Calculated properties

gas-phase insertion Mo((CH3)3CN)2Cl2 + SiF2 → Mo((CH3)3CN)2(SiClF2)Cl / ωB97X-D3(BJ) / Hirshfeld charge on the Mo in the product 0.59 e / Hirshfeld charge on the Si in the product 0.33 e